First-principles data

Crystal & Space group & Case & Theory & Result \\
\hline
NaAgI2O6 & P-1 & - & a learned potential, on a structure that the potential relaxed and DFT didn't & volume by a learned potential, on a structure that it relaxed and DFT didn't 17.86 Å³ per atom; formation energy by a learned potential, on a structure that it relaxed and DFT didn't -0.589 eV per atom; energy above rivals by a learned potential, on a structure that it relaxed and DFT didn't 90 meV per atom \\
CuFeF$_6$ & P2$_1$/c, #14 & - & r²SCAN & formation energy -2.15 eV per atom \\
ordered Cs$_{0.5}$K$_{1.5}$O & P$\bar{3}$m1, #164 & - & HSE & volume 27.2 Å³ per atom \\
TiNbTe$_4$ & P3m1, #156 & - & r2SCAN+rVV10 & density 6.44 g/cm³; energy above competing phases 9 meV/atom; cohesive energy 4.30 eV/atom; states at Fermi level 0.37 per eV per atom \\
LaRu2Ga3 & P6/mmm & - & GGA-PBE & formation energy -0.41 eV per atom \\
MgAg$_2$In & Fm$\bar{3}$m, #225 & - & r²SCAN & volume 18.7 Å³ per atom \\
Ba$_4$CuFe$_3$O$_{12}$ & Im$\bar{3}$m, #229 & - & r2SCAN+U & formation energy -2.00 eV per atom \\
ZrNbI$_5$ & P$\bar{1}$, #2 & element: Nb & r2SCAN+U+V (U and V by linear response) & largest moment of an atom by r2SCAN+U+V 0.00 μB \\